DFT results

crystal & space group & case & method & result \\
\hline
Cd₂SbPS₆ & Cm, no. 8 & - & PBE+D3(BJ) & conduction-band effective mass 0.25 m_e \\
Cu3P & P-3c1 & neutral Cu vacancy (next to 9 Cu and 3 P), 24-atom cell & RPBE & D(E) averaged from about 0.4 eV below to about 0.4 eV above EF 0.181 states/eV per atom \\